First-principles data

formula; space group; functional; result
tetragonal Pd₄Pt₄Al; I4/mmm; r2SCAN meta-GGA; "Pd 4d partial density of states at the Fermi level per eV per Pd atom 0.94; Pt 5d partial density of states at the Fermi level per eV per Pt atom 1.10; Al 3p partial density of states at the Fermi level per eV per Al atom 0.16"
NbRu2Pt; P4/mmm; r2SCAN meta-GGA; "elastic modulus c11 470 GPa; elastic modulus c12 186 GPa; elastic modulus c13 221 GPa; elastic modulus c33 425 GPa; elastic modulus c44 222 GPa; elastic modulus c66 203 GPa"
NaBO2; R-3c; r2SCAN meta-GGA; "electron density-of-states effective mass 0.57 m_0; effective conduction band density of states (300 K) 1.1e+19 cm⁻³; energy offset of the second conduction band from the first 2.20 eV; m_h* 1.8 m_0; hole DOS mass m_dh 2.1 m_0; effective density of states in the valence band at room temperature 7.9e+19 cm⁻³"
orthorhombic Zr₂IrPd; Amm2; r2SCAN meta-GGA; "average atomic basin volume of zirconium from Bader analysis 13.7 Å3; average atomic basin volume of iridium from Bader analysis 24.9 Å3; average atomic basin volume of palladium from Bader analysis 21.9 Å3"
orthorhombic Li₂PtCl₆; Pnnm; r2SCAN meta-GGA; formation enthalpy -1.3 eV/atom
tetragonal Hf₅Co₄In; P4/mmm; r2SCAN meta-GGA; "average atomic basin volume of hafnium from Bader analysis 15.0 Å3; average atomic basin volume of cobalt from Bader analysis 17.7 Å3; average atomic basin volume of indium from Bader analysis 25.1 Å3"
orthorhombic CsBaMoF₆; Imma; r²SCAN+U; Mo local moment 1.72 μB
Ba2PdAu3Sb4; P-4m2; r²SCAN+rVV10; "Ba 5d partial density of states at the Fermi level per eV per Ba atom 0.31; Pd 4d partial density of states at the Fermi level per eV per Pd atom 0.40; Au 5d partial density of states at the Fermi level per eV per Au atom 0.13; Sb 5s partial density of states at the Fermi level per eV per Sb atom 0.040; Sb 5p partial density of states at the Fermi level per eV per Sb atom 0.52"